{"formula": "O vacancy in the interface region of SiO2 on Si(001), model 2", "case": "interface 1, depth 1.4 Å into a-SiO2, 2 silicon neighbors", "xc": "TASK", "remark": "one site in one model; shallow levels aren't counted", "Fermi-level-independent charge state within the band gap of Si [e]": 0.00}
{"formula": "interstitial O near the interface of HfO2/SiO2 on Si(001)", "case": "6.5 Å into the Si from interface 1, the upper (001) face of Si against SiO2, bonded to 2 Si at charge 0", "xc": "HISS", "remark": "one site in one model; shallow levels aren't counted", "Fermi-level-independent charge state within the band gap of Si [e]": 0.00}
{"formula": "Si dangling bond (backed by two Si and one O) with B in place of the Si near the interface of HfO2 on Si(001)", "case": "d = 0.6 Å into Si, interface 2: lower Si(001)/HfO2", "xc": "r2SCAN meta-GGA", "remark": "one site in one model; shallow levels aren't counted", "Fermi-level-independent charge state within the band gap of Si [e]": 0.00}
{"formula": "Si dangling bond (backed by two N and one O) with added Cl near the interface of Si4O5N2 on Si(001)", "case": "1.9 angstroms inside the Si4O5N2 (amorphous) from interface 1", "xc": "HSE06 hybrid DFT", "remark": "one site in one model; shallow levels aren't counted; a lower structure may be missing", "Fermi-level-independent charge state within the band gap of Si [e]": 0.00}
{"formula": "nitrogen vacancy near the interface of silicon (001) with Si3N4", "case": "interface 2, depth 1.6 Å into a-Si3N4, 3 silicon neighbors", "xc": "HSE06 hybrid DFT", "remark": "one site in one model; shallow levels aren't counted", "Fermi-level-independent charge state within the band gap of Si [e]": 1}
{"formula": "near-interface Si dangling bond (back bonds: 2 N, 1 O) in Si2N2O on Si(001)", "case": "3.4 angstroms inside the Si2N2O (amorphous) from interface 2", "xc": "HSE06 hybrid DFT", "remark": "one site in one model; shallow levels aren't counted", "Fermi-level-independent charge state within the band gap of Si [e]": 1}